crystal, case, theory, remark, result
substitutional Sr_Hf defect at the (100) 180° domain wall of Pca2_1 Hf0.5Zr0.5O2, "with the tetragonal pattern reversed and the polar layers in register, cations ordered in planes that alternate along c, charge -2, defect at (0, 0, 0) of the non-polar parent's cell, one defect per 51 Å² of wall, wall moving with oxygen crossing the cation plane", LDA on r2SCAN+rVV10 geometries, "not checked against measurements; uncorrected for its images' field, which can attract the wall", "barrier to the wall stepping through the defect in the more favourable direction 0.060 eV; harder-direction activation barrier for a domain-wall step across the defect 0.279 eV; maximum cumulative energy rise as the domain wall passes the defect, easier direction 0.463 eV; Ea for domain-wall motion past the defect (overall, hard direction) 0.510 eV"
Ga in place of Al at the 180° domain wall on (21-30) in wurtzite AlN, "an IDB* with a kink every 2½ cells, whose step moves those kinks, charge 0, one defect per 82 Å² of wall", r2SCAN+rVV10, not checked against measurements, "barrier to the wall stepping through the defect in the more favourable direction 1.029 eV; harder-direction activation barrier for a domain-wall step across the defect 1.030 eV; maximum cumulative energy rise as the domain wall passes the defect, easier direction 1.140 eV; Ea for domain-wall motion past the defect (overall, hard direction) 1.140 eV; activation energy for motion of an equal area of pristine domain wall 1.025 eV"
Li-site Zn at the (11-20) 180° domain boundary in R3c LiNbO3, "the Y wall, charge +1, defect at (0.25, 0.25, 0.25) of the non-polar parent's rhombohedral cell, one defect per 82 Å² of wall", HSE06 on r2SCAN+rVV10 geometries, "not checked against measurements; uncorrected for its images' field, which can attract the wall", "barrier to the wall stepping through the defect in the more favourable direction 0.218 eV; harder-direction activation barrier for a domain-wall step across the defect 0.242 eV; maximum cumulative energy rise as the domain wall passes the defect, easier direction 0.273 eV; Ea for domain-wall motion past the defect (overall, hard direction) 0.274 eV"
Sc substituting for Al paired with an N vacancy at the 180° domain wall on (21-30) in wurtzite AlN, "an IDB* with a kink every 2½ cells, whose step moves those kinks, charge +1, defect at (0.333, 0.667, 0) and (0.667, 0.333, 0) of the non-polar parent's cell, one defect per 82 Å² of wall", HSE06 on r2SCAN+rVV10 geometries, "not checked against measurements; uncorrected for its images' field, which can attract the wall", "barrier to the wall stepping through the defect in the more favourable direction 0.185 eV; harder-direction activation barrier for a domain-wall step across the defect 0.188 eV; maximum cumulative energy rise as the domain wall passes the defect, easier direction 1.386 eV; Ea for domain-wall motion past the defect (overall, hard direction) 1.404 eV"
P substituting for N at the 180° domain wall on (10-10) in wurtzite GaN, "the zigzag inversion boundary IDB*, charge 0, one defect per 99 Å² of wall, wall moving held flat", LDA on r2SCAN+rVV10 geometries, not checked against measurements, "barrier to the wall stepping through the defect in the more favourable direction 3.541 eV; harder-direction activation barrier for a domain-wall step across the defect 3.596 eV; maximum cumulative energy rise as the domain wall passes the defect, easier direction 3.708 eV; Ea for domain-wall motion past the defect (overall, hard direction) 3.724 eV; activation energy for motion of an equal area of pristine domain wall 3.459 eV"
substitutional C_Hf defect at the (010) 180° domain wall of Pca2_1 Hf0.5Zr0.5O2, "with the tetragonal pattern reversed and the polar layers in register, which is locally Pbca, cations ordered in planes that alternate along c, charge 0, defect at (0, 0, 0) of the non-polar parent's cell, one defect per 53 Å² of wall, wall moving with oxygen crossing the cation plane", HSE06 on r2SCAN+rVV10 geometries, not checked against measurements, "barrier to the wall stepping through the defect in the more favourable direction 2.901 eV; harder-direction activation barrier for a domain-wall step across the defect 2.901 eV; maximum cumulative energy rise as the domain wall passes the defect, easier direction 2.936 eV; Ea for domain-wall motion past the defect (overall, hard direction) 2.941 eV; activation energy for motion of an equal area of pristine domain wall 0.849 eV"
Nb-site V at the (11-20) 180° domain boundary in R3c LiNbO3, "the Y wall, charge 0, defect at (0.5, 0.5, 0.5) of the non-polar parent's rhombohedral cell, one defect per 82 Å² of wall", r2SCAN on r2SCAN+rVV10 geometries, not checked against measurements, "barrier to the wall stepping through the defect in the more favourable direction 0.332 eV; harder-direction activation barrier for a domain-wall step across the defect 0.332 eV; maximum cumulative energy rise as the domain wall passes the defect, easier direction 0.467 eV; Ea for domain-wall motion past the defect (overall, hard direction) 0.468 eV; activation energy for motion of an equal area of pristine domain wall 0.214 eV"
Al vacancy at the 180° domain wall on (10-10) in wurtzite AlN, "the zigzag inversion boundary IDB*, charge -3, one defect per 185 Å² of wall, wall moving held flat", LDA on r2SCAN+rVV10 geometries, "not checked against measurements; uncorrected for its images' field, which can attract the wall", "barrier to the wall stepping through the defect in the more favourable direction 3.899 eV; harder-direction activation barrier for a domain-wall step across the defect 4.917 eV; maximum cumulative energy rise as the domain wall passes the defect, easier direction 6.499 eV; Ea for domain-wall motion past the defect (overall, hard direction) 6.499 eV"